| Formula | Space group | Method | Remark | Enthalpy of mixing ΔH_mix from the R3m end members KNbO3 and NaNbO3 [meV atom⁻¹] |
|---|---|---|---|---|
| KNaNb2O6 | R3m | PBEsol | doubtful: the cell and its end members may not have kept one structure | 2.249 |